[r²SCAN] chromium carbide (Cr6C) [#11]: highest magnetic moment on any atom = 2.73 μ_B, J_s = 0.00 T, magnitude of the spin polarisation P at the Fermi energy = 0.00 %, energy gain of the FM state over the most stable alternative spin configuration = -280 meV per magnetic atom
[r²SCAN] zirconium platinum germanide (Zr2PtGe) [#11]: enthalpy of formation = -1.02 eV/atom
[r2SCAN+rVV10] barium monotelluride [#63]: net magnetic moment μ = 0.00 Bohr magnetons per atom
[r²SCAN] Ti4Fe4Rh3Sn4 [P-43m]: highest magnetic moment on any atom = 2.31 μ_B, J_s = 0.13 T, magnitude of the spin polarisation P at the Fermi energy = 13 %, energy gain of the FM state over the most stable alternative spin configuration = -44 meV per magnetic atom
[r²SCAN] CaMn3Ge [P4/nmm]: volume = 19.0 Å³ per atom
[r²SCAN] cobalt nickel palladium hydride (Co3Ni6Pd2H5) [#164]: enthalpy of formation = 0.04 eV/atom
[r²SCAN] sodium tantalum oxide (Na7TaO6) [#146], (0001) face: γ_surf = 0.48 J/m²
[r²SCAN] intermetallic Mn4IrGa [#11], (100) face: WF = 3.43 eV
[r2SCAN+DMFT at 600 K with U = 6.3 eV and a fixed double counting, paramagnetic] intermetallic Zr2TaFe6 [#166], u: 6.3, double counting: fixed, bands: r2scan, kelvin: 600: DMFT bandgap E_g in the PM phase = 0.0 eV, largest long-time local moment (z component, paramagnetic DMFT) = 0.87 μ_B, largest unscreened (instantaneous) local moment along one axis within DMFT = 1.99 μ_B
[HSE06] cesium strontium cadmium iodide (Cs2SrCdI6) [#14]: computed direct band gap = 3.53 eV
[r²SCAN] lithium calcium arsenide (LiCaAs) [#62], (210) face: γ_surf = 0.79 J/m²
[r2SCAN+U] Mn4(SeO3)3(TeO3) [#6]: enthalpy of formation = -1.46 eV/atom
[r²SCAN] intermetallic FeIr2 [#164]: spin-spiral stabilization energy relative to the most stable collinear configuration = 0.0 meV per magnetic atom, turn angle per unit length of the magnetic spiral = 0 ° per nm, canting angle from collinear alignment of the spin spiral's closest spins that rotate relative to each other = 0.00 degrees, proportion of the spin-twist energy penalty cancelled by competing interactions = 50 %
[r²SCAN] manganese iron hafnium nitride (MnFeHfN3) [#8]: enthalpy of formation = -0.93 eV/atom
[r2SCAN+DMFT at 600 K with a fixed double counting] NaTi(CN2)2 [#60], double counting: fixed, bands: r2scan, kelvin: 600: magnetic-ion character at the poorer band edge in DMFT, set to 0 if gapless or if a wide band determines the gap = 0.00 %
[r²SCAN] V3Co3GaGe2 [P-62m]: highest magnetic moment on any atom = 1.41 μ_B, J_s = 0.75 T, magnitude of the spin polarisation P at the Fermi energy = 60 %, energy gain of the FM state over the most stable alternative spin configuration = 32 meV per magnetic atom